First-principles data

We ran GGA-PBE on InScN<sub>2</sub> (P4/mmm) (+2.4% [110] uniaxial strain) and found that its computed minimum direct energy gap is 0.662 eV.
When SnSiC2 (P3m1) (P3m1 order with 25% unlike pairs) is calculated with PET-OMAD-S+D3(BJ) (machine-learned potential), the average volume per atom is 12.8 Å³/atom.
When Re<sub>2</sub>SeTe<sub>3</sub> (P3m1) is calculated with DFT-LDA, the D(E) averaged from about 0.2 eV below to about 0.2 eV above E<sub>F</sub> is 1.044 states/eV per atom and the largest local spin magnetic moment μ<sub>spin</sub> is 0.000 Bohr magnetons.
When Sn<sub>4</sub>CuAg<sub>11</sub> (Amm2) is calculated with PET-OMat-S (machine-learned potential), the enthalpy of formation is -0.01 eV atom⁻¹.
We ran GGA-PBE on NbHfSr<sub>2</sub>O<sub>6</sub> (P4/mmm) and found that its lattice constant a is 5.800 Å, its c-axis length is 4.099 Å, its volumetric mass density is 6.534 g/cm³, its average nearest-neighbor distance ⟨d<sub>NN</sub>⟩ is 2.209 Å, its min. Sr–1NN distance is 2.899 Å and its d<sub>max</sub> from Sr to its first coordination shell is 2.900 Å.
When HfZrO4 (P21) is calculated with HSE06@PBE, the computed E<sub>gap</sub> is 5.64 eV.
We ran RPBE on ZrO2 (Pca21) and found that its polycrystalline transverse sound velocity is 3.781 km s⁻¹ and its Debye temperature Θ<sub>D</sub> from the average sound velocity is 548.1 K. When ZrO2 (phase not stated) is measured, the transverse speed of sound is 3.66 km/s (ceramic, sample density 5.70 g/cm3).
We ran Stillinger-Weber (force field) on Hg<sub>3</sub>Zn<sub>3</sub>S<sub>3</sub>TeSe<sub>2</sub> (P31m) and found that its bulk modulus B<sub>0</sub> is 69 GPa.
We ran HSE06@PBE on Al<sub>6</sub>PAs<sub>5</sub> (Pm) ((001) plane strained biaxially by -1.5%) and found that its computed minimum direct energy gap is 1.963 eV.
When Hf3CN2 (C2/m) is calculated with GGA-PBEsol, the D(E) averaged from about 0.4 eV below to about 0.4 eV above E<sub>F</sub> is 0.244 states/eV per atom.
We ran GGA-PBEsol on AlTaO4 (P-4m2) (at 2.5 GPa) and found that its computed minimum direct energy gap is 3.032 eV.
When B<sub>2</sub>S<sub>2</sub>Te (I4<sub>1</sub>md) (4.5 GPa) is calculated with HSE06@PBE, the computed E<sub>gap</sub> is 2.69 eV.
We ran DFT-LDA on PbTiO2S (Amm2) and found that its average volume per atom is 15.1 Å³/atom.
We ran MACE-MPA-0 (machine-learned potential) on BaPbRu2O6 (Imm2) (remark: without LO-TO splitting) and found that its ω<sub>max</sub>(Γ) is 539 1/cm.
When InScSe3 (P63/mmc) is calculated with PBEsol0, the computed E<sub>gap</sub> is 1.49 eV.
We ran GGA-PBEsol on K<sub>2</sub>ClBr (R-3m) (+2.25% biaxial strain parallel to (0001), zero out-of-plane strain) and found that its ΔE vs. the undeformed cell is 2.158 meV atom⁻¹ and its mean in-plane normal stress in the tension-positive convention is 0.786 GPa.